DFT results

The band of the antisymmetric Mo-B stretch of B bonded to four Mo (mixed with the antisymmetric stretch of H bonded to B and Mo; one mode per cell) at the reacting site after the step BH3 → BH2* + H* on clean Mo(110) surface (A_cell = 1.1 nm²) was studied in r2SCAN+rVV10 (remark: the product may have lower forms), where its mean length of the stretching bonds equals 2.150 Å, its Cartesian force constant between the bond's two atoms (along the bond) equals 8.5 eV/Å² and its share of the named motion in the band equals 56 %.

Within PBEsol, the band of the Si-O stretch of OH bonded to Ga and Si (one mode per cell) at the reacting site before the step Ga-O-H* + HfCl4 → Ga-O-HfCl3* + HCl (earlier: GaMe3 binds at O-H and loses Me as CH4, then H2O replaces the grafted group's Me with OH, releasing CH4 (twice)) on α-cristobalite SiO2(101) with 4.9 single silanols per nm² (1.6 nm² cell) (remark: another conformer than in r2SCAN+rVV10) is found to have a mean length of the stretching bonds of 1.691 Å.

Within r2SCAN+rVV10, the band of the symmetric C-H stretch of CH3 bonded to C (the higher in wavenumber of 2 such; one mode per cell) at the reacting site after the step ZnEt2 → ZnEt* + Et* on clean Ir(111) surface (A_cell = 1.0 nm²) (remark: the product may have lower forms) is found to have a mean length of the stretching bonds of 1.096 Å.

Within r2SCAN+rVV10, the band of the In-O stretch of O bonded to two Ga and In (mixed with the Ga-O stretch of O bonded to two Ga and In; skeletal bend at Ga bonded to five O; one mode per cell) at the reacting site before the step O-GaMe2* + H2O → O-GaMe(OH)* + CH4 (earlier: GaMe3 binds at O-H and loses Me as CH4) on amorphous InGaZnO4 with 6.9 OH per nm² (1.2 nm² cell) (remark: one small patch, and a learned potential made the glass) is found to have a mean length of the stretching bonds of 2.070 Å, a Cartesian force constant between the bond's two atoms (along the bond) of 9.4 eV/Å² and a share of the named motion in the band of 26 %.

Within PBEsol, the band of the C-C stretch of CH2 bonded to C and Ru (mixed with the umbrella of CH3 bonded to C; scissor of CH2 bonded to C and Ru; the higher in wavenumber of 2 such; one mode per cell) at the reacting site after the step Ru(dmbd)(CO)3 → Ru(dmbd)(CO)2* + CO (dmbd = 2,3-dimethylbutadiene) on hydroxylated α-Al2O3(0001) slab bearing 15.3 bridging OH per square nanometer of surface (A_cell = 1.4 nm²) (remark: the product may have lower forms) is found to have a mean length of the stretching bonds of 1.440 Å.

The band of the Hf-O stretch of OH bonded to Hf (mixed with the bend of OH bonded to Hf; 2 modes per cell) at the reacting site before the step O-H* + MoO2Cl2 → O-MoO2Cl* + HCl on a-HfO2 with 6.7 surface OH sites per nm² (A_cell = 1.2 nm²) was studied in rev-vdW-DF2 (remark: one small patch, and a learned potential made the glass), where its mean length of the stretching bonds equals 2.023 Å.

The band of the Hf-N stretch of N bonded to two C and Hf (mixed with the rock of CH3 bonded to C; rock of CH3 bonded to N; the higher in wavenumber of 2 such; 2 modes per cell) at the reacting site after the step N-H* + Hf(NEtMe)4 → N-Hf(NEtMe)3* + HNEtMe on 2×1-reconstructed (100) face of silicon with each row consisting of identically oriented NH2–Si–Si–H dimers (A_cell = 1.2 nm²) was studied in rev-vdW-DF2 (remark: the product may have lower forms), where its mean length of the stretching bonds equals 2.075 Å.

The band of the antisymmetric N-C stretch of CH3 bonded to N (mixed with the rock of CH3 bonded to N; the 2nd highest in wavenumber of 3 such; one mode per cell) at the reacting site after the step Hf(NMe2)4 → Hf(NMe2)3* + NMe2* on AlN(10-10), clean surface (A_cell = 0.9 nm²) was studied in rev-vdW-DF2 (remark: the product may have lower forms), where its mean length of the stretching bonds equals 1.471 Å.